Crystal; Case; Method; Remark; Result
reaction of the HF₂⁻ anion with Ge(OH)F₂–OGe(OH)₃ (model compound for GeO₂) that cleaves the Ge–O linkage in water; 3 additional explicit water molecules, 1 M etchant, associative mechanism; PBE0-D3(BJ)/SMD//B3LYP-D4; this method missed its lab check; "Gibbs energy of the first intermediate relative to the separated reactants (adduct, 25 °C) -13.5 kJ/mol; Gibbs energy of the second transition state relative to the separated reactants (Ge-F forms and H transfer, 25 °C) 4.6 kJ/mol; Gibbs energy of the second intermediate relative to the separated reactants (adduct, 25 °C) -24.5 kJ/mol; Gibbs energy of the third transition state relative to the separated reactants (Ge-O breaks, 25 °C) -5.8 kJ/mol"
aqueous GaCl₂(H₂O)-PH₂ + HCl reaction (Ga–P cleavage, GaP cluster model); pathway with the new ligand coordinating to the metal first, 3 additional explicit waters, preformed etchant complex at 1 mol/L; r²SCAN-D4/SMD//B3LYP-D4; "this method missed its lab check; includes the metal's uptake of water; the metal may hold too few waters"; Gibbs energy of the first intermediate relative to the separated reactants (with the bond whole and no new group other than water on the metal, 25 °C) -9.4 kJ/mol
Al-O bond-breaking reaction in wet etching of Al silicate by aqueous NH₃ (cluster model Al(OH)₂(H₂O)-OSi(OH)₃); 3 extra explicit H2O, [etchant] = 1 M, incoming ligand coordinates to the metal first; ωB97M-V/C-PCM//B3LYP-D4; "this method missed its lab check; includes the metal's uptake of water; the metal may hold too few waters; forms with a further bridge, which can be much lower, were left out"; Gibbs energy of the first intermediate relative to the separated reactants (with the bond whole and a new group other than water on the metal, 25 °C) -25.8 kJ/mol
oxidative attack of Br₂ on the Ga–As bond of the Ga(OH)₂(H₂O)–AsH₂ cluster model of GaAs in water; stepwise oxidative pathway, 1 M etchant, 3 added explicit waters; ωB97M-V/SMD//B3LYP-D4; "this method missed its lab check; includes the metal's uptake of water; the metal may hold too few waters"; Gibbs energy of the first intermediate relative to the separated reactants (with the bond whole and no new group other than water on the metal after the oxidant has split, 25 °C) -142.7 kJ/mol
Si–O bond-breaking reaction of the SiO₂ model cluster Si(OSiH₃)(OH)F-OSiH₃ with HF and H₃PO₄ in water; associative mechanism, 3 additional explicit waters, preformed etchant complex at 1 mol/L; ωB97M-V/SMD//B3LYP-D4; "this method missed its lab check; a structure keeps a stray imaginary mode"; Gibbs energy of the first intermediate relative to the separated reactants (adduct, 25 °C) 25.5 kJ/mol